Computed values

GGA-PBEsol predicts that cristobalite-type BPO4 [I-4] (remark: without LO-TO splitting) has a top zone-centre optical mode of 1098 cm⁻¹.